First-principles data

Crystal, Space group, System, Theory, Remark, Lowest zone-center optical phonon frequency (negative if imaginary) [1/cm]
Ba2ZnSeO6, Fm-3m, +1.2% equibiaxial strain in (001), DFT (PBEsol), -, 105.5
Ruddlesden-Popper Sr3Fe2O6, -, +3% [001]/[110] shear strain, PET-OMat-S (machine-learned potential), not the ground state, 75.84